Within DD-PBE0 on HSE06 geometries, a B–F defect pair (B(Ge)–F(i)) in zinc-blende Si0.5Ge0.5 (an ordered alloy, charge -1, spin 1/2, about Cs symmetry, nucleus: Si with 4 Ge at 2.35 to 2.40 Å, 2.35 Å from the atom with the most spin) (remark: this charge is never the stable one; probably depends on the cell's size; the isotropic part lacks core polarization) is found to have an isotropic ²⁹Si hyperfine coupling a of -55.3 MHz and an axial ²⁹Si hyperfine coupling b (A∥ = a + 2b) of -1.33 MHz.
Within r²SCAN+rVV10, a shorted capacitor of wurtzite Al0.67Sc0.33N (0001) on Mo(110) and under W(110) (8 cation planes thick, ordered alloy with zigzag chains of the rarer cation, bcc Mo and bcc W strained to fit the film, abrupt single-domain model, polarized away from the top interface, planes counted from the interface that the polarization points away from) (remark: not checked against measurements) is found to have a density of states at the Fermi level in cation plane 7 of 0.012 per eV per cation and a density of states at the Fermi level in cation plane 8 of 0.053 per eV per cation.
Within DFT (r2SCAN), an O atom (bonded to 2 Ga and 2 Zn; 2.60 Å from the defect) at an O vacancy holding one H (charge -1; as H on metal; the missing O was bonded to 2 Ga and 1 Zn; nearest metals Zn at 1.8 Å, Ga at 1.9 Å, Ga at 2.1 Å, Zn at 2.7 Å and Ga at 3.4 Å) in a-GaZnO (Ga:Zn = 1:2) (remark: such values missed their lab check; a learned potential made the glass; metals trap two of the electrons, and in HSE06 such forms are almost never as stable as charge +1) is found to have a quadrupole coupling C_Q of ¹⁷O of 2.78 MHz and a field-gradient asymmetry η of 0.20.
Within hybrid DFT (HSE06), Ge on Si's site next to Hf on Si's site in alpha-quartz SiO2 (P3221) (charge -1, spin 1/2, about C1 symmetry, nucleus: O with 1 Si at 1.61 Å, 1 Ge at 1.96 Å and 1 Hf at 2.55 Å, 1.96 Å from the atom with the most spin) (remark: a lower, rearranged state exists) is found to have a net p spin on the atom (in its PAW sphere) of 0.117 electrons.
Within DFT (r2SCAN), an W atom inserted into amorphous Ru50Ti50 (optimized from starting points in the largest free-volume pockets, avg. over sites) (remark: this method missed its lab check; a learned potential made the glass; single hops understate the barrier to diffusion) is found to have a barrier of the easiest single hop of 1.03 eV.
Within RPBE, Ta diffusion along the coincidence interface of Rh(111) with O-terminated α-quartz SiO2(0001) (13:4 coincidence cell, rotation angle 13.9°, SiO2 strained by -1.5% and -1.5%) (remark: the same calculation in r2SCAN missed its lab check; an idealized interface; metastable, as the host can rebuild around the defect) is found to have an activation energy including any defect formation (along [-101]) of 3.44 eV, an activation energy including any defect formation (along [1-21]) of 3.44 eV, an activation energy in the easiest direction minus the bulk's of -0.01 eV and an activation energy in the easiest direction minus the bulk's, plus the segregation energy of -2.45 eV.
Within r²SCAN molecular dynamics, one impact of a neutral 50 eV Ar atom on F/Si(100) at a coverage of 13.5 atoms/nm² (starting from the clean p(2×2) buckled-dimer surface) (incident at 30° from the normal, on a line that passes 1.53 Å from F 1.0 Å above the top and 1.74 Å from F 0.9 Å above the top, slab at 0 K) (remark: not checked against measurements; one trajectory, not a mean) is found to have a kinetic energy of the reflected Ar of 0.61 eV, a share of its energy that the reflected Ar keeps of 1.2 %, an exit angle of the reflected Ar (from the normal) of 25 degrees and a scattering angle of the reflected Ar (from its incident direction) of 125 degrees.
Within HISS, an Ag-for-Ti substitution (Ag(Ti)) in antiferrodistortive strontium titanate (total magnetization (μB): 2 for q = -1, 1 for q = -2) (remark: depends on the cell's size; may include a distortion of the host itself; such values missed their lab check) is found to have a vertical emission energy if radiative (electron capture at charge -1) of 1.07 eV, a vertical photoionization energy (electron release from charge -2) of 3.34 eV, a vertical emission energy if radiative (hole capture at charge -2) of 0.72 eV and a vertical photoionization energy (hole release from charge -1) of 2.99 eV.
Within DD-PBE0 on HSE06 geometries, a Ti-for-Hf substitution (Ti(Hf)) in ferroelectric orthorhombic hafnium oxide (charge +1, spin 1/2, about C1 symmetry, nucleus: Ti with 7 O at 1.89 to 2.26 Å, part of the defect, 2.14 Å from the atom with the most spin) (remark: transition-metal guests' couplings missed their lab check; a lower, rearranged state exists; the electron may be partly the host's own; the orbital term is left out, and may be large) is found to have an axial ⁴⁷Ti hyperfine coupling b (A∥ = a + 2b) of -0.24 MHz.
Interstitial Sn in TaC (Fm-3m) was studied in RPBE on r²SCAN geometries (remark: not checked against measurements; it pushes an atom of C off its site), where its solution energy (against bulk Sn) equals 12.72 eV.
Within rev-vdW-DF2, CH3O on C6H6/Mo(110) at a precoverage of 1.7 C6H6/nm² (1.75 nm² surface supercell) (remark: this method missed its lab check on clean surfaces) is found to have a formation energy (against CH4(g), H2O(g) and H2(g)) of -0.40 eV.
the gas-phase protolysis Mo(OH)2Cl3 + H2O → Mo(OH)3Cl2 + HCl was studied in PBE0-D3(BJ)//ωB97X-D3(BJ) (remark: the same calculation in ωB97M-V missed its lab check on transition metals' reaction enthalpies), where its reaction enthalpy at 298 K equals 10.8 kJ/mol.
An O atom (bonded to 1 In and 2 Ga; 2.17 Å from the defect) at an O vacancy holding two H (charge +2; as one H on metal and a hydroxyl; the missing O was bonded to 1 In and 2 Ga; nearest metals Ga at 1.8 Å, Ga at 1.9 Å, In at 2.5 Å, Ga at 3.2 Å and Ga at 3.6 Å) in a-InGaO (In:Ga = 1:5) was studied in HSE06 on r²SCAN geometries (remark: such values missed their lab check; a learned potential made the glass), where its quadrupole coupling C_Q of ¹⁷O equals 6.75 MHz.
An O atom (of a hydroxyl; neighbours Ga at 2.04 Å (which has 5 O), In at 2.26 Å (5 O), In at 2.42 Å (6 O); H at 0.976 Å; 0.98 Å from the defect) at interstitial H (charge +1; as a hydroxyl; nearest metals Ga at 2.5 Å, In at 2.8 Å, In at 2.9 Å, In at 3.0 Å and In at 3.0 Å) in amorphous InGaZnO4 of low density (4.75 g/cm³) (1 eV broadening, energy scale calibrated to ZnO's measured peak) was studied in r²SCAN with half a core hole (remark: not checked against measurements; a learned potential made the glass; includes a lasting rearrangement of the glass), where its peak cross-section of the O K-edge absorption (1st of 2 peaks) equals 1.40 Mb and its peak cross-section of the O K-edge absorption (2nd of 2 peaks) equals 0.60 Mb.
Within r²SCAN ΔSCF, a Ga atom (neighbours O at 1.84, 1.86, 1.87 and 1.94 Å; nearest metal Ga at 2.97 Å; 2.35 Å from the defect) at interstitial H (charge +1; as a hydroxyl; nearest metals Ga at 2.3 Å, Ga at 2.8 Å, Ga at 2.9 Å, Zn at 2.9 Å and Ga at 3.1 Å) in a-GaZnO (Ga:Zn = 5:1) (remark: not checked against measurements; a learned potential made the glass; without the cell's charged background, about 0.2 eV higher per unit of positive charge) is found to have a core-level Ga 2p binding-energy shift (relative to its element's mean in the defect-free film) of 0.45 eV.
Within LAK ΔSCF on r²SCAN geometries, an O atom (neighbours Zn at 1.88 Å (which has 4 O), In at 2.05 Å (5 O), In at 2.09 Å (6 O); 3.1 Å from the defect) at interstitial H (charge -1; as H on metal; nearest metals In at 1.8 Å, In at 2.0 Å, Zn at 2.5 Å, Zn at 2.7 Å and In at 2.9 Å) in amorphous In-Ga-Zn oxide (In:Ga:Zn = 5:1:3) (remark: not checked against measurements; a learned potential made the glass; usually not the lowest form at this charge; without the cell's charged background, about 0.2 eV higher per unit of positive charge) is found to have a core-level O 1s binding-energy shift (relative to its element's mean in the defect-free film) of -0.34 eV.
A Sc–Sc defect pair (Sc(Si)–Sc(Si)) in 4H-silicon carbide (P63mc, No. 186) (4H polytype, charge -1, spin 1/2, on the quasi-cubic site of Si and the quasi-cubic site of Si, about C1 symmetry, nucleus: Sc with 4 C at 2.09 to 2.13 Å, part of the defect, 2.12 Å from the atom with the most spin) was studied in r²SCAN on HSE06 geometries, where its net spin on the atom (in its Voronoi cell) equals 0.041 electrons.
Within ωB97M-V//ωB97X-D3(BJ), the product complex of the vapor-phase ligand exchange Co(C5H7O2)2 + SiCl4 → Co(C5H7O2)Cl + SiCl3OC(CH3)(CHC(CH3)(O)) (quartet; acac: acetylacetonate) (remark: not checked against measurements) is found to have an enthalpy at 298 K relative to the separated reactants of -36.7 kJ/mol.
the third intermediate in the aqueous cleavage of the Si-N bond of SiF3-N(CH3)SiH3 (a cluster model of SiCN) by acid hydrolysis with H3O⁺ (3 further explicit waters, etchant at 1 mol/L, associative path; at this point: adduct) was studied in ωB97M-V/SMD//B3LYP-D4, where its Si-N Wiberg bond order (bond to the leaving group) equals 0.45, its intrinsic atomic orbital charge on the central Si equals 2.01 e, its intrinsic atomic orbital charge on the leaving N equals -0.79 e and its Si-O Wiberg bond order (new bond) equals 0.70.
a SnSSe (Se-Sn-S from the bottom) on SnS2 bilayer with both layers on AbC sites (stacking listed bottom to top, anions in uppercase, layers strained to a common in-plane lattice constant) was studied in r²SCAN+rVV10 (remark: not checked against measurements), where its interlayer spacing between the facing atomic planes equals 3.123 Å, its electrostatic potential step (vacuum above minus below) equals -237.2 mV, its interlayer shear mode of rigid layers equals 17.7 cm-1, its interlayer breathing mode of rigid layers equals 29.9 cm-1 and its electron transfer from the lower layer to the upper equals -2.29 ×10¹² cm⁻².
Within DFT (r2SCAN), a Be–vacancy defect pair (Be(Ga)–Vac(As)) in zinc-blende gallium arsenide (F-43m, No. 216) (charge +2, C3v symmetry, local vibrational mode: the 2nd highest of 2) is found to have a share of the mode's kinetic energy (on the defect's Be) of 0.89, a share of the mode's kinetic energy (on an As 2.21 Å from the defect's Be, the highest in share of 3 such) of 0.02, a share of the mode's kinetic energy (on an As 2.21 Å from the defect's Be, the 2nd highest in share of 3 such) of 0.02, a share of the mode's kinetic energy (on an As 2.21 Å from the defect's Be, the 3rd highest in share of 3 such) of 0.02 and an angle of the motion from a ⟨111⟩ direction (for the defect's Be) of 0 degrees.
Within LAK on r²SCAN geometries, a Zn atom (bonded to 4 O; 3.76 Å from the defect) at an O vacancy holding one H (charge -1; as H on metal; the missing O was bonded to 1 In, 1 Ga and 1 Zn; nearest metals Ga at 1.5 Å, In at 1.8 Å, Zn at 2.3 Å, In at 3.4 Å and Ga at 3.6 Å) in amorphous In-Ga-Zn oxide (In:Ga:Zn = 1:4:1) (remark: such values missed their lab check; a learned potential made the glass; metals trap two of the electrons, and in HSE06 such forms are almost never as stable as charge +1; the sign means little, as η is near 1) is found to have a quadrupole coupling C_Q of ⁶⁷Zn of 21.8 MHz.
Within r²SCAN on r²SCAN+rVV10 geometries, a surface O atom (bonded to 3 La, and to Hf of the adsorbate; 0.5 Å above the adsorbate-free surface's top heavy atom) beside intact adsorbed HfCp(NMe2)3 on bare hexagonal La2O3(0001) (coverage 0.83 per nm²) is found to have a Bader charge of O (ground state) of -1.34 e.
Within HSE06 on r²SCAN geometries, the P PKA in cubic indium phosphide (F-43m, No. 216) (single 15.7 eV recoil along [0.17 -1 0.01] in a 144-atom cell at 0 K, 4-fold In coordination, launched 48° from the vector to a bonded neighbour, initial line of flight passing 1.7 Å from the In atom 4.6 Å ahead) (remark: not checked against measurements) is found to have an energy stored in the relaxed damage of 5.06 eV.